Calculated properties

Within G0W0@ωB97X-D3(BJ)//ωB97X-D3(BJ), gaseous MoCl5(AsH3) (name: (arsine)pentachloromolybdenum) (remark: not checked against measurements) is found to have an EB of occupied level 7 (numbered from the HOMO, degenerate levels grouped) of 12.7 eV, an EB of occupied level 8 (numbered from the HOMO, degenerate levels grouped) of 13.2 eV, an EB of occupied level 9 (numbered from the HOMO, degenerate levels grouped) of 13.4 eV, an EB of occupied level 10 (numbered from the HOMO, degenerate levels grouped) of 14.0 eV, an EB of occupied level 11 (numbered from the HOMO, degenerate levels grouped) of 14.1 eV and an EB of occupied level 12 (numbered from the HOMO, degenerate levels grouped) of 14.6 eV.
gaseous BBr3(CO) (name: tribromo(carbonyl)boron) was studied in G0W0@ωB97X-D3(BJ)//ωB97X-D3(BJ), where its EB of occupied level 7 (numbered from the HOMO, degenerate levels grouped) equals 18.6 eV and its EB of occupied level 8 (numbered from the HOMO, degenerate levels grouped) equals 19.7 eV.
Within G0W0@ωB97X-D3(BJ)//ωB97X-D3(BJ), gaseous XeF (name: xenon monofluoride) (remark: not checked against measurements) is found to have an EB of occupied level 7 (numbered from the HOMO, degenerate levels grouped) of 16.6 eV, an EB of occupied level 8 (numbered from the HOMO, degenerate levels grouped) of 25.1 eV, an EB of occupied level 9 (numbered from the HOMO, degenerate levels grouped) of 33.9 eV and an EB of occupied level 10 (numbered from the HOMO, degenerate levels grouped) of 35.9 eV.
Within G0W0@ωB97X-D3(BJ)//ωB97X-D3(BJ), gaseous NiO2 (name: nickel dioxide) (remark: not checked against measurements; a ground state's spin is unsure) is found to have an EB of occupied level 7 (numbered from the HOMO, degenerate levels grouped) of 12.5 eV, an EB of occupied level 8 (numbered from the HOMO, degenerate levels grouped) of 12.7 eV, an EB of occupied level 9 (numbered from the HOMO, degenerate levels grouped) of 13.2 eV, an EB of occupied level 10 (numbered from the HOMO, degenerate levels grouped) of 13.4 eV, an EB of occupied level 11 (numbered from the HOMO, degenerate levels grouped) of 14.2 eV and an EB of occupied level 12 (numbered from the HOMO, degenerate levels grouped) of 14.6 eV.